Calculated properties

At the PBE+D3(BJ) level, a 2D slab of HfSn2Se6 (space group C2/m, No. 12) (2-layer-thick film) shows an ionization potential (IP) of 5.81 eV.